Computed values

formula  space group  system  theory  remark  result
NiZr4Ge  I422  C_i (q = 0), 24-atom cell, from the pure elements  DFT (PBEsol)  -  formation enthalpy -0.20 eV
Sn4AgIr3Ba2  P-4m2  -  BEEF-vdW  -  electronic DOS in a window of about ±0.4 eV centered on the Fermi energy 0.690 states/eV per atom
BaLi2SiTe4  I-42m  (100)-oriented surface, 7.5 Å film  HSEsol  -  calculated energy gap 2.44 eV
CuAl2-type Cr2B  -  Ga_B, 1 in 8  r2SCAN meta-GGA  -  lattice parameter along the a axis 5.194 Å; lattice constant c 4.291 Å; mean dopant-site bond length (CN = 10) 2.308 Å; relative change in mean atomic volume 4.500 %
Ni4ScAs2  P4_2/mnm  (001)-oriented surface, 7.4 Å film  r2SCAN meta-GGA  -  electronic DOS in a window of about ±0.2 eV centered on the Fermi energy 0.925 states/eV per atom
SrI2  R-3m  sheet, 1 layer  r2SCAN+D3(BJ)  -  electron band mass 0.60 m0
HgMg2O3  C2/m  -  DFT-LDA  doubtful: it includes the strain energy of another functional's geometry  E_form -2.17 eV atom⁻¹
TaBa2N3  C2/c  -  MACE-MPA-0 (machine-learned potential)  -  E_form -1.14 eV atom⁻¹
Al2IrTi  -  (100) slab, about 8 Å thick, with Pt for the outermost Al  DFT (PBEsol)  -  mean nearest-neighbor separation 2.514 Å; z_max − z_min of the atomic positions 6.067 Å; substituent–host NN distance in the slab 2.507 Å
Bi2Zr6As  P31m  Y_Zr (11-fold site), 1 in 18  DFT-LDA  -  electronic DOS in a window of about ±0.4 eV centered on the Fermi energy 0.820 states/eV per atom
Al2Te2ClI  Cm  Hg_Al (next to 1 Cl), 1 in 12  r2SCAN+D3(BJ)-ATM  -  substitutional energy 2.82 eV
MgPbSnSe3  P3m1  (11-20) surface, 8.3 Å film  WC  -  ionization energy 4.82 eV
RuIrO4  I41md  (110) surface, 11.2 Å film  r2SCAN+rVV10  -  electron work function 5.93 eV
Ag2AuMg3  P-3m1  Ag_Au (q = 0), 36-atom cell  HISS  doubtful  electronic DOS in a window of about ±0.4 eV centered on the Fermi energy 0.225 states/eV per atom
Ni2SeS3  P-3m1  -  HISS  -  electronic DOS in a window of about ±0.4 eV centered on the Fermi energy 0.269 states/eV per atom
Al3Ga5P3As5  P3m1  Al_P (q = 0) (site 2 of 3), 48-atom cell  r2SCAN+D4  doubtful: the moment doesn't fit the electron count, so bands are partly filled on this k-mesh  calculated largest E_g near the Fermi energy 0.355 eV; calculated energy gap between occupied and unoccupied states 0.000 eV
Pd10CdNi  C2/m  -  SevenNet-0 (machine-learned potential)  -  atomic volume 15.5 Å³ per atom
BSi2As  I-42d  (110) surface, 7.2 Å film  r2SCAN meta-GGA  -  mean nearest-neighbor separation 2.040 Å; vertical distance between the film's topmost and bottommost nuclei 5.876 Å; minimum distance between any two atoms 1.902 Å
AlNiCoFe  F-43m  Al_Ni (q = 0), 32-atom cell  PBEsol+DMFT  -  largest long-lived d-shell local moment in the paramagnetic state 2.465 μ_B; max. instantaneous d moment 2.688 μ_B
Sn5Ge7  P3  As_Ge (next to 4 Sn), 1 in 21  HSE06 hybrid DFT  -  electronic DOS in a window of about ±0.4 eV centered on the Fermi energy 0.170 states/eV per atom
NiCo  -  (001) slab, about 8 Å thick ({10-11} on the underlying hexagonal axes), with Fe for the outermost Co  DFT (PBEsol)  -  calculated energy gap 0.00 eV
Ni2V4P3  Amm2  -  DFT (PBEsol)  -  E_form -0.86 eV atom⁻¹
Ni3Fe2Mn2  I4mm  -  MACE-MPA-0 (machine-learned potential)  -  elastic constant C44 128.4 GPa; Poisson's ratio (Hill) 0.221
PdAsS  P213  (001) surface, 11.8 Å film  HSE06 hybrid DFT  -  calculated minimum direct band gap 0.461 eV
BaNiF6  -  (11-20) film, about 11 Å thick, with Cl for the outermost F  DFT (PBEsol)  -  electron work function 5.91 eV
B19 RhMo  Pmma  (001)-oriented surface, 14.3 Å film  DFT (PBEsol)  -  electronic DOS in a window of about ±0.2 eV centered on the Fermi energy 0.867 states/eV per atom
CoRh2W  Ama2  -  DFT (PBEsol)  -  magnetic moment 0.16 μB per atom
ordered AlAs0.6Sb0.4  Cm  Te_Sb (site 1 of 2), 1 in 6  HSE06 hybrid DFT  -  calculated largest E_g near the Fermi energy 1.699 eV; calculated energy gap between occupied and unoccupied states 0.000 eV
AlB2  P6/mmm  P substituting for B, 1 in 48  r2SCAN+D4  -  electronic DOS in a window of about ±0.4 eV centered on the Fermi energy 0.130 states/eV per atom
IrPtGeSi3  Cm  -  r2SCAN meta-GGA  -  atomic volume 16.1 Å³ per atom
K3H2GeNO3  P-1  Si_Ge, 1 in 4  DFT (PBEsol)  -  substitutional energy -3.20 eV
TiTaZrHfO8  P2  -  r2SCAN meta-GGA  -  calculated energy gap 0.45 eV